DFT results

compound & symmetry & theory & result \\
\hline
6H-perovskite Ir2SmBa3O9 & - & r2SCAN & average QTAIM charge of Ba 1.61 e; average QTAIM charge of Sm 2.13 e; average QTAIM charge of Ir 1.82 e; average QTAIM charge of O -1.18 e \\
NiZr3C & Cmcm & r2SCAN & average QTAIM charge of Zr 1.38 e; average QTAIM charge of Ni -1.95 e; average QTAIM charge of C -2.21 e \\
tetrafluorobenzene (C6H2F4) & C2/c & r2SCAN+rVV10 & average QTAIM charge of C 0.41 e; average QTAIM charge of H 0.12 e; average QTAIM charge of F -0.67 e \\
AcSrB12 & Fm-3m & r2SCAN & average QTAIM charge of Sr 1.50 e; average QTAIM charge of Ac 1.95 e; average QTAIM charge of B -0.29 e \\
PtGdSbO6 & P312 & r2SCAN & average QTAIM charge of Gd 2.29 e; average QTAIM charge of Pt 1.64 e; average QTAIM charge of Sb 3.02 e; average QTAIM charge of O -1.16 e \\
SnMoO2 & P2/c & r2SCAN+U & average QTAIM charge of Sn 0.68 e; average QTAIM charge of Mo 1.93 e; average QTAIM charge of O -1.31 e \\
C4H4O4 & P21/c & r2SCAN+rVV10 & average QTAIM charge of C 0.82 e; average QTAIM charge of H 0.40 e; average QTAIM charge of O -1.23 e \\
Ti2Pd5Pt & Pbam & r2SCAN & average QTAIM charge of Ti 1.61 e; average QTAIM charge of Pd -0.47 e; average QTAIM charge of Pt -0.86 e \\
Zr8C4O3 & C2/m & r2SCAN & average QTAIM charge of Zr 1.68 e; average QTAIM charge of C -2.23 e; average QTAIM charge of O -1.52 e \\
NpNa3F8 & I4/mmm & r2SCAN+U & average QTAIM charge of Na 0.92 e; average QTAIM charge of Np 3.08 e; average QTAIM charge of F -0.73 e \\
NiAgAc2O6 & P21/c & r2SCAN+U & average QTAIM charge of Ag 1.16 e; average QTAIM charge of Ni 1.41 e; average QTAIM charge of Ac 2.29 e; average QTAIM charge of O -1.19 e \\
C5H6N2O2S & P-1 & r2SCAN+rVV10 & average QTAIM charge of C 0.76 e; average QTAIM charge of H 0.18 e; average QTAIM charge of O -1.22 e; average QTAIM charge of N -1.30 e; average QTAIM charge of S 0.16 e \\
Pd3CuF9 & Cc & r2SCAN+U & average QTAIM charge of Cu 1.43 e; average QTAIM charge of Pd 1.35 e; average QTAIM charge of F -0.61 e \\
Ni3Ga2S2 & R-3m & r2SCAN & average QTAIM charge of Ni 0.09 e; average QTAIM charge of Ga 0.57 e; average QTAIM charge of S -0.70 e \\
Hf3ScC4 & P2/c & r2SCAN & average QTAIM charge of Sc 1.74 e; average QTAIM charge of Hf 2.05 e; average QTAIM charge of C -1.97 e \\
C14H6K2O18Tb2 & P-1 & r2SCAN+rVV10 & average QTAIM charge of K 0.90 e; average QTAIM charge of Tb 2.32 e; average QTAIM charge of H 0.46 e; average QTAIM charge of C 0.99 e; average QTAIM charge of O -1.28 e \\
RhCdF6 & R-3 & r2SCAN & average QTAIM charge of Cd 1.57 e; average QTAIM charge of Rh 2.05 e; average QTAIM charge of F -0.60 e \\
C4H8N2O5 & Pnma & r2SCAN+rVV10 & average QTAIM charge of C 1.26 e; average QTAIM charge of H 0.49 e; average QTAIM charge of O -1.25 e; average QTAIM charge of N -1.36 e \\
SnMnZnO4 & Imma & r2SCAN+U & average QTAIM charge of Zn 1.34 e; average QTAIM charge of Mn 1.52 e; average QTAIM charge of Sn 2.50 e; average QTAIM charge of O -1.34 e \\
Rh5V4As5 & I-4 & r2SCAN & average QTAIM charge of V 1.26 e; average QTAIM charge of Rh -0.70 e; average QTAIM charge of As -0.31 e \\
In3AlAs4 & P-43m & r2SCAN+rVV10 & average QTAIM charge of In 0.84 e; average QTAIM charge of Al 2.05 e; average QTAIM charge of As -1.14 e \\
FeTaP2 & Pnma & r2SCAN & average QTAIM charge of Ta 1.48 e; average QTAIM charge of Fe 0.41 e; average QTAIM charge of P -0.95 e \\
Co2Fe13 & C2/m & r2SCAN & average QTAIM charge of Fe 0.04 e; average QTAIM charge of Co -0.27 e \\
ZnRuSrP & P4/nmm & r2SCAN & average QTAIM charge of Sr 1.38 e; average QTAIM charge of Ru -0.18 e; average QTAIM charge of Zn -0.48 e; average QTAIM charge of P -0.72 e \\
CaWO4 & I41/amd & r2SCAN & average QTAIM charge of Ca 1.67 e; average QTAIM charge of W 2.92 e; average QTAIM charge of O -1.15 e \\
Ga2Ti5Si2 & Cmce & r2SCAN & average QTAIM charge of Ti 1.20 e; average QTAIM charge of Ga -1.33 e; average QTAIM charge of Si -1.68 e \\
ordered Rb1.5Na0.5CeTe3 & C2/m & r2SCAN+rVV10 & average QTAIM charge of Rb 0.78 e; average QTAIM charge of Na 0.85 e; average QTAIM charge of Ce 1.72 e; average QTAIM charge of Te -1.10 e \\
In3FeSc12 & Cmmm & r2SCAN & average QTAIM charge of Fe -2.68 e; average QTAIM charge of In -2.40 e \\
HfCoSr4O8 & Cmmm & r2SCAN+U & average QTAIM charge of Sr 1.59 e; average QTAIM charge of Co 1.70 e; average QTAIM charge of Hf 2.60 e; average QTAIM charge of O -1.33 e \\
In3W2Sc4C3 & C2/c & r2SCAN & average QTAIM charge of Sc 1.58 e; average QTAIM charge of W 0.81 e; average QTAIM charge of In -0.73 e; average QTAIM charge of C -1.92 e \\
SrCa4Pd2 & P21/m & r2SCAN & average QTAIM charge of Sr 1.14 e; average QTAIM charge of Ca 1.05 e; average QTAIM charge of Pd -2.66 e \\
VTiCAs & P63mc & r2SCAN & average QTAIM charge of Ti 1.57 e; average QTAIM charge of V 1.36 e; average QTAIM charge of C -1.89 e; average QTAIM charge of As -1.05 e \\